Simulation summary

Hf0.5Zr0.5O2 (polar orthorhombic, No. 29) doped with Ca and Ta on 3.12% and 6.25% of the cation sites respectively (fully relaxed Zr15Hf14Ta2CaO64 supercell, one special quasi-random structure) was studied in r2SCAN meta-GGA, where its mean strain-clamped static permittivity, electronic plus ionic equals 24.2, its static dielectric tensor component ε_11 at fixed strain, with 1 along the long axis a equals 21.0, its static dielectric constant along b at fixed strain equals 26.6 and its static dielectric tensor component ε_33 at fixed strain, with 3 along the polar axis c equals 25.0.
Within r2SCAN meta-GGA, polar orthorhombic (Pca21) ZrO2 with Se on 3.12% of the anion sites (stress-free, Zr32O62Se2 cell) is found to have a mean strain-clamped static permittivity, electronic plus ionic of 28.7, a static dielectric tensor component ε_11 at fixed strain, with 1 along the long axis a of 24.2, a static dielectric constant along b at fixed strain of 29.1 and a static dielectric tensor component ε_33 at fixed strain, with 3 along the polar axis c of 32.8.
ZrO2 in the tetragonal P42/nmc phase with 6.25% magnesium and 12.5% niobium substitution on the cation sublattice (fully relaxed Zr26Nb4Mg2O64 supercell, one special quasi-random structure) was studied in r2SCAN+rVV10 (remark: this method missed its lab check), where its mean strain-clamped static permittivity, electronic plus ionic equals 54.6, its smallest principal component of the clamped static dielectric tensor equals 18.7, its intermediate principal low-frequency dielectric constant at constant strain, ionic plus electronic equals 65.5 and its maximum principal static dielectric constant, strain-clamped equals 79.5.
monoclinic ZrO2, space group P21/c, with Ba on 3.12% and Mo on 3.12% of cation sites (fully relaxed Zr30BaMoO64 supercell, one special quasi-random structure) was studied in GGA-PBEsol, where its mean strain-clamped static permittivity, electronic plus ionic equals 22.5, its smallest principal component of the clamped static dielectric tensor equals 18.2, its intermediate principal low-frequency dielectric constant at constant strain, ionic plus electronic equals 23.6 and its maximum principal static dielectric constant, strain-clamped equals 25.7.
perovskite BaTiO3 with 4 Sr for Ba and 4 Hf for Ti in 8 formula units (one quasi-random cell, stress-free, space group P1, pseudocubic axes a ≤ b ≤ c, single domain at 0 K and fixed strain) was studied in r2SCAN+rVV10 with PBEsol's Born charges and ε∞ (remark: this method missed its lab check; the cell is polar, so this may be a frozen ferroelectric's response), where its avg. static dielectric constant κ equals 52.5, its ε_s along a equals 51.4, its static ε_r along b equals 56.1 and its c-axis static κ equals 50.0.
polar orthorhombic (Pca21) Hf0.5Zr0.5O2 with Sn on 6.25% of the cation sites ((111) film at -2% biaxial strain, one quasi-random Hf15Zr15Sn2O64 cell) was studied in r2SCAN+rVV10 (remark: not checked against measurements), where its mean strain-clamped static permittivity, electronic plus ionic equals 21.4, its ε_⊥ (static, normal to the film plane, fixed strain) equals 22.6, its ε_∞ (mean) equals 4.89, its static dielectric tensor component ε_11 at fixed strain, with 1 along the long axis a equals 18.8, its static dielectric constant along b at fixed strain equals 22.4 and its static dielectric tensor component ε_33 at fixed strain, with 3 along the polar axis c equals 23.0.
perovskite-phase NaTaO3 (biaxially strained (110) film, ε = -2%, Pnma structure, a_pc ≤ b_pc, single domain, clamped (constant strain), T = 0 K) was studied in DFT-LDA (remark: the same calculation in r2SCAN+rVV10 missed its lab check; the soft mode is very sensitive to the pseudopotentials), where its avg. static dielectric constant κ equals 92.7, its zero-frequency dielectric constant for E ⊥ film plane equals 137, its ε_s along a equals 112, its static ε_r along b equals 112 and its c-axis static κ equals 54.2.
Within r2SCAN+rVV10, tetragonal (P42/nmc) ZrO2 with Si on 3.12% of the cation sites and Ce on 3.12% of the cation sites (stress-free, one quasi-random Zr30SiCeO64 cell) (remark: this method missed its lab check) is found to have a mean strain-clamped static permittivity, electronic plus ionic of 41.3, a smallest principal component of the clamped static dielectric tensor of 20.8, an intermediate principal low-frequency dielectric constant at constant strain, ionic plus electronic of 51.1 and a maximum principal static dielectric constant, strain-clamped of 51.9.
Within DFT-LDA, P42/nmc tetragonal HfO2, Ag on 6.25% of cation sites, compensating O vacancies on 4.69% of O sites (fully relaxed Hf30Ag2O61 supercell, one special quasi-random structure) (remark: the same calculation in r2SCAN+rVV10 missed its lab check; the tetragonal cell is distorted, and is tetragonal only on average) is found to have a mean strain-clamped static permittivity, electronic plus ionic of 25.5, a smallest principal component of the clamped static dielectric tensor of 22.9, an intermediate principal low-frequency dielectric constant at constant strain, ionic plus electronic of 23.7 and a maximum principal static dielectric constant, strain-clamped of 30.1.
a periodic (001) heterostructure of alternating CaTiO3 and CaZrO3 perovskite layers (m = 1, n = 1 alternating cation planes, zero-stress cell, space group P21, pseudocubic axes with a ≤ b, one domain, 0 K, fixed strain) was studied in GGA-PBEsol (remark: the same calculation in r2SCAN+rVV10 missed its lab check; the cell is polar, so this may be a frozen ferroelectric's response; r2SCAN+rVV10 overestimates undoped CaTiO3's permittivity), where its avg. static dielectric constant κ equals 48.6, its static k value (out of plane) equals 50.5, its ε_s along a equals 57.4, its static ε_r along b equals 38.0 and its c-axis static κ equals 50.5.
polar o-HfO2 with 12.5% of the cations replaced by La, placed by filling adjacent cation planes normal to its b axis in turn, and 3.12% of the O sites vacant for compensation (σ = 0, Hf28La4O62 supercell) was studied in DFT-LDA, where its mean strain-clamped static permittivity, electronic plus ionic equals 26.2, its static dielectric tensor component ε_11 at fixed strain, with 1 along the long axis a equals 22.4, its static dielectric constant along b at fixed strain equals 23.8 and its static dielectric tensor component ε_33 at fixed strain, with 3 along the polar axis c equals 32.3.
Within DFT-LDA, ZrO2 in the tetragonal P42/nmc phase with 6.25% strontium and 12.5% tantalum substitution on the cation sublattice (fully relaxed Zr26Ta4Sr2O64 supercell, one special quasi-random structure) (remark: the same calculation in r2SCAN+rVV10 missed its lab check) is found to have a mean strain-clamped static permittivity, electronic plus ionic of 45.9, a smallest principal component of the clamped static dielectric tensor of 24.6, an intermediate principal low-frequency dielectric constant at constant strain, ionic plus electronic of 52.0 and a maximum principal static dielectric constant, strain-clamped of 61.3.
Within r2SCAN meta-GGA, monoclinic (P21/c) Hf0.5Zr0.5O2 with Zn on 6.25% of the cation sites and W on 6.25% of the cation sites (stress-free, one quasi-random Hf14Zr14Zn2W2O64 cell) is found to have a mean strain-clamped static permittivity, electronic plus ionic of 20.4, a smallest principal component of the clamped static dielectric tensor of 16.8, an intermediate principal low-frequency dielectric constant at constant strain, ionic plus electronic of 21.6 and a maximum principal static dielectric constant, strain-clamped of 22.9.
Within r2SCAN+rVV10 with PBEsol's Born charges and ε∞, anatase TiO2 co-doped with 1 Mg and 1 W on Ti sites per 16 formula units (most stable ordering found, fully relaxed to zero stress, SG Pmm2, axes of the undistorted anatase cell with a ≤ b, monodomain at 0 K, constant strain) (remark: this method missed its lab check) is found to have an avg. static dielectric constant κ of 45.2, an ε_s along a of 63.6, a static ε_r along b of 47.8 and a c-axis static κ of 24.2.
Within r2SCAN meta-GGA, polar orthorhombic HfO2 (No. 29) with 1.56% of the anions replaced by C and 1.56% of the O sites vacant to balance charge (σ = 0, Hf32CO62 supercell) is found to have a mean strain-clamped static permittivity, electronic plus ionic of 22.9, a static dielectric tensor component ε_11 at fixed strain, with 1 along the long axis a of 19.2, a static dielectric constant along b at fixed strain of 25.1 and a static dielectric tensor component ε_33 at fixed strain, with 3 along the polar axis c of 24.5.
Within GGA-PBEsol, SrTiO3 (perovskite, 8 f.u. cell, 4 Ba in place of Sr) (one quasi-random cell, (110) film at 0% biaxial strain, space group Cc, pseudocubic axes a ≤ b, single domain at 0 K and fixed strain) (remark: the same calculation in r2SCAN+rVV10 missed its lab check; functionals disagree over twofold along one direction; for one orientation of the dopants; the cell is polar, so this may be a frozen ferroelectric's response; omits the quantum motion that keeps real SrTiO3 non-polar) is found to have an avg. static dielectric constant κ of 109, a zero-frequency dielectric constant for E ⊥ film plane of 85.4, an ε_s along a of 109, a static ε_r along b of 109 and a c-axis static κ of 109.